Simulation summary

Task: estimate the r2SCAN result for the (001) surface of D022 VPt3 (I4/mmm) (ending in half a plane of Pt over VPt).
Answer: local moment on the vanadium atoms nearest the surface 0.08 Bohr magnetons

Task: estimate the r²SCAN+U result for Rb$_2$NaMnO$_4$(100) (No. 11) (Na-terminated, with 2 O beneath).
Answer: local moment on the manganese atoms nearest the surface 1.54 Bohr magnetons

Q: What does r2SCAN give for YCoSn(100) (No. 62) (Y-terminated, with Co beneath)?
A: The local moment on the cobalt atoms nearest the surface is 1.63 Bohr magnetons.

Q: What does r2SCAN give for the (0001) surface of PdHfF6 (R-3) (ending in half a plane of Pd over 3 F)?
A: The local moment on the palladium atoms nearest the surface is 0.00 Bohr magnetons.

Task: estimate the r2SCAN result for the (111) surface plane of double perovskite La2NiRuO6 (top layer 4 O, then O).
Answer: local moment on the nickel atoms nearest the surface 1.51 Bohr magnetons and local moment on the ruthenium atoms nearest the surface 0.97 Bohr magnetons

Q: What does r2SCAN give for the (10-10) surface of CoSn (P6/mmm) (ending in half a plane of CoSn over Sn)?
A: The local moment on the cobalt atoms nearest the surface is 1.29 Bohr magnetons.

Task: estimate the r2SCAN result for CeIr$_2$(111) (No. 227) (terminated by half a layer of Ir, with Ce beneath).
Answer: local moment on the cerium atoms nearest the surface 0.94 Bohr magnetons

Q: What does r²SCAN+U give for SrAg$_2$MnV$_2$O$_8$(110) (No. 15) (terminated by O (out of AgVO$_2$), with O, AgO, V, AgVO (out of AgVO$_2$) and O beneath)?
A: The local moment on the manganese atoms nearest the surface is 4.07 Bohr magnetons.

Task: estimate the r2SCAN result for Ti$_2$Se$_3$(0001) (No. 148) (terminated by half a layer of Ti, with 3 Se beneath).
Answer: local moment on the titanium atoms nearest the surface 0.13 Bohr magnetons

Q: What does r²SCAN+U give for the (100) surface of Zn2MnTa2O8 (C2/c) (ending in Zn over O)?
A: The local moment on the manganese atoms nearest the surface is 4.24 Bohr magnetons.

Task: estimate the r²SCAN+U result for the (0001) surface plane of barium nickel niobate (Ba$_3$NiNb$_2$O$_9$) (No. 164) (terminated by half a layer of Ni, with BaO$_3$ beneath).
Answer: local moment on the nickel atoms nearest the surface 1.50 Bohr magnetons

Q: What does r2SCAN give for the (101) surface of CoPt (Pmma) (ending in Co over Pt)?
A: The local moment on the cobalt atoms nearest the surface is 2.21 Bohr magnetons and the local moment on the platinum atoms nearest the surface is 0.44 Bohr magnetons.

Task: estimate the r2SCAN result for Tb$_2$CuGe$_4$O$_{12}$(110) (No. 2) (O-terminated, with GeO, O and O beneath) (remark: 4f moments left out).
Answer: local moment on the copper atoms nearest the surface 0.68 Bohr magnetons

Task: estimate the r²SCAN+U result for the (100) surface plane of barium nickel tetrafluoride (BaNiF$_4$) (No. 36) (BaNiF$_4$-terminated, with BaNiF$_4$ beneath).
Answer: local moment on the nickel atoms nearest the surface 1.70 Bohr magnetons

Q: What does r²SCAN+U give for Sr$_2$FeUO$_6$(001) (No. 14) (terminated by half a layer of Sr$_2$O$_2$, with 2 O beneath)?
A: The local moment on the iron atoms nearest the surface is 3.34 Bohr magnetons.

Task: estimate the r²SCAN+rVV10 result for monoclinic MnSb$_2$S$_4$(10-2) (No. 12) (S-terminated, with S, S and Sb beneath).
Answer: local moment on the manganese atoms nearest the surface 4.25 Bohr magnetons

Q: What does r2SCAN give for CaBi$_2$RhO$_6$(010) (No. 14) (terminated by half a layer of O, with O, BiO, CaRh, BiO, O and 2 O beneath)?
A: The local moment on the rhodium atoms nearest the surface is 0.53 Bohr magnetons.

Q: What does r2SCAN give for VMn(111) (No. 221) (terminated by half a layer of Mn, with V beneath)?
A: The local moment on the manganese atoms nearest the surface is 3.74 Bohr magnetons and the local moment on the vanadium atoms nearest the surface is 2.37 Bohr magnetons.

Task: estimate the r2SCAN result for NiAs-type iron monoantimonide(0001) (terminated by half a layer of Fe, with Sb beneath).
Answer: local moment on the iron atoms nearest the surface 2.93 Bohr magnetons

Task: estimate the r2SCAN result for Bi$_6$RuO$_{12}$(01-1) (No. 2) (Bi-terminated, with O and O beneath).
Answer: local moment on the ruthenium atoms nearest the surface 1.07 Bohr magnetons

Task: estimate the r2SCAN result for the (310) surface of Eu3Ag2 (P4/mbm) (ending in Ag over 2 Eu).
Answer: local moment on the europium atoms nearest the surface 6.99 Bohr magnetons

Task: estimate the r2SCAN result for the (100) surface plane of Co(dca)2 (CoC$_4$N$_6$) (No. 58) (terminated by N (out of 3 N), with half a layer of C, 2 N (out of 3 N) and Co beneath).
Answer: local moment on the cobalt atoms nearest the surface 2.51 Bohr magnetons

Task: estimate the r2SCAN result for the (110) surface of Ru2FeSn (Fm-3m) (ending in Ru2FeSn over Ru2FeSn).
Answer: local moment on the iron atoms nearest the surface 3.30 Bohr magnetons and local moment on the ruthenium atoms nearest the surface 0.82 Bohr magnetons

Q: What does r²SCAN+rVV10 give for the (100) surface of Rb2PuO2Cl4 (C2/m) (ending in Rb over O)?
A: The local moment on the plutonium atoms nearest the surface is 1.62 Bohr magnetons.